When O6SnTi2 (space group C222) (at the lattice parameters of Ti2GeO6) is calculated with PBE (remark: without LO-TO splitting), the ω_max(Γ) is 1020 1/cm.
When C5GeSi4Sn2 (space group Pm) is calculated with PET-OMat-S (machine-learned potential) (remark: without LO-TO splitting), the ω_max(Γ) is 798 1/cm.
When AlNbO6Sr2 (space group P4/mmm) is calculated with PBEsol, the theoretical lowest direct bandgap is 2.542 eV.
We ran GW (G0W0 from PBE) on AsGa2InP2 (space group Imm2) (+2.4% uniaxial strain parallel to [100]) and found that its theoretical lowest direct bandgap is 1.468 eV.